Computed values

Within DFT-HSE06, CaCd2 (P63/mmc) (r2SCAN structure) is found to have a mean Fermi velocity v_F of 7.85 ×10⁵ m/s. the reaction cyclo[C(CH2CH3)CH2CH2CH2CH2]* → cyclo[C(CH2CH3)CH2CH2CH2CH]* + H* on Al-terminated RuAl(100) was studied in rev-vdW-DF2 (remark: this method missed its lab check), where its activation energy from the adsorbed reactant equals 1.09 eV. Within LAK on r2SCAN geometries, an O atom (bonded to 4 Zn at 1.94 to 2.22 Å) in amorphous In-Zn oxide (In:Zn = 1:3) (defect-free, quenched sample 2) (remark: such values missed their lab check; a learned potential made the glass) is found to have a ¹⁷O NMR quadrupolar coupling parameter C_Q of 2.85 MHz. Within transition-state theory on optB88-vdW//r2SCAN+rVV10, the reaction N-H* + Ru(PhEt)(Et-chd) → N-Ru(Et-chd)(PhEt·H)* (Ru(PhEt)(Et-chd) = (1-ethyl-1,4-cyclohexadiene)(ethylbenzene)ruthenium) at a full inhibitor layer of acetic acid (bound by AcOH + NH2* → C2H3O2* + NH3; 4.3 per nm²) on amorphous Si3N4 with 4.3×10¹⁴ cm⁻² NH2 and 4.3×10¹⁴ cm⁻² NH (1.16 nm² cell, gas at 10 Pa) (remark: not checked against measurements; crowded by its periodic images; its edge-sharing tetrahedra may be unusually reactive; one patch of a glass that a learned potential made; the slab has a lower form; with estimated vibrations) is found to have a base-10 logarithm of the unimolecular rate constant from the adsorbed state in s⁻¹ at 250 °C of -18.1. The reaction EtOH → OEt* + H* (by O-H scission; EtOH = ethanol) on amorphous HfO2 with 6.7 OH/nm² (1.19 nm² cell) was studied in ωB97M-V//r2SCAN+rVV10 (remark: not checked against measurements; one patch of a glass that a learned potential made), where its reaction energy to the adsorbed products, relative to the separated reactants equals -1.03 eV. Within ωB97M-V//r2SCAN+rVV10, the reaction C6H5O* + H* → phenol at a full inhibitor layer of phenol (bound by phenol + OH* → C6H5O* + H2O; 3.6 per nm²) on amorphous Al2O3 with 7.2 OH per nm² (1.11 nm² cell) (remark: r2SCAN+rVV10 missed its lab check on layers' densities and losses; one patch of a glass that a learned potential made; the slab has a lower form) is found to have an activation energy E_a of 0.58 eV, a reaction energy to the adsorbed products of 0.31 eV, a reaction energy with products at infinite separation of 1.29 eV and a desorption energy of the gaseous by-product of 0.98 eV. SiCl3* → SiCl2* + Cl* on Co/Si-terminated CoSi2(110) was studied in r2SCAN+rVV10//rev-vdW-DF2 (remark: not checked against measurements), where its ΔE_rxn (species adsorbed separately) equals -0.10 eV. Within B2GP-PLYP-D3(BJ)//ωB97X-D3(BJ), the gas-phase DEA reaction SeCl3 + e⁻ → SeCl2 + Cl⁻ (remark: not checked against measurements) is found to have a thermochemical threshold E_th(0 K) of -2.45 eV.